Crystal; Space group; Theory; Result
C12H8Eu2N4O14; C2/c, #15; r2SCAN+rVV10 shifted to the HSE06 gap; "na(589 nm) 1.64; real part of the refractive index for E ∥ b at 589 nm 1.78; refractive index at 589 nm normal to the ab plane 1.88"
Ir2RhSn4; R-3m, #166; r²SCAN; "number of 4d electrons per rhodium atom in filled states 8.4; normalized first moment of the occupied Rh 4d projected density of states about EF -2.32 eV; number of 5d electrons per iridium atom in filled states 8.2; normalized first moment of the occupied Ir 5d projected density of states about EF -2.69 eV; number of 5s electrons per tin atom in filled states 1.4; normalized first moment of the occupied Sn 5s projected density of states about EF -7.67 eV"